## α-cristobalite SiO2(101) with 4.9 single silanols per nm², band of the Si-O stretch of O bonded to Si and Zr (mixed with the Zr-O stretch of O bonded to Si and Zr; one mode per cell) at the reacting site after the step Zr-O-H* + HfCl4 → Zr-O-HfCl3* + HCl (earlier: ZrCl4 binds at O-H and loses Cl as HCl, then H2O replaces the grafted group's Cl with OH, releasing HCl (three times)), 1.6 nm² cell
r²SCAN+rVV10 results
remark: the product may have lower forms
d$_{avg}$ of the bonds involved in the stretching mode: 1.620 Å
bond-projected interatomic force constant in Cartesian coordinates: 24.1 eV/Å²
participation of the named motion in the band: 62 %